Computed values

Si(100)-(2×1), with one NH2 and one H on each dimer, and every NH2 on the same side of the row, gain peak (mostly the antisymmetric N-H stretch of NH2 bonded to Si) in the infrared difference spectrum (after less before, reacting groups only, field normal to the surface, 20 cm-1 line width) of the step N-H* + HfCl4 → N-HfCl3* + HCl, 1.2 nm² cell by r2SCAN+rVV10 (remark: not checked against measurements; this method's intensities are noisy on Si and Ge, and weak ones by twofold or more; the product may have lower forms) => IR intensity gained per cell (single-line equivalent at equal height) 1.4 km/mol